At the EAM (force field) level, Ta3FePd [Cmme] (remark: without LO-TO splitting) shows a top optical phonon of 206 cm⁻¹.
According to PET-OMat-S (machine-learned potential), PtPdNi5 [Imm2] has a bulk modulus of 198 GPa.
At the GFN1-xTB (tight binding) level, Ga4AlP3As2 [Imm2] shows a lowest optical phonon at the zone centre (negative if imaginary) of 59.29 cm⁻¹.
According to DFT-PBEsol, Ba2Zn2Sn [C2/c] has a density of states within about 0.2 eV of the Fermi level of 0.691 states/eV per atom, a shear modulus (Hill average) of 13.86 GPa, a Young's modulus (Hill average) of 36.53 GPa, a Poisson's ratio (Hill average) of 0.318, a longitudinal speed of sound in a polycrystal of 2.944 km/s and a transverse speed of sound in a polycrystal of 1.521 km/s.